Computed values

* La2Au3Sn6 (space group I4mm, tetragonal): r2SCAN meta-GGA ε2^inter(3 eV) 13, ε2^inter(5 eV) 5.8
* Mg2Pd3Pt (space group Cmmm, orthorhombic): r2SCAN meta-GGA Pd 4d PDOS per atom integrated over occupied states 9.5, occupied Pd 4d band centre relative to EF -2.72 eV, Pt 5d PDOS per atom integrated over occupied states 9.2, occupied Pt 5d band centre relative to EF -2.75 eV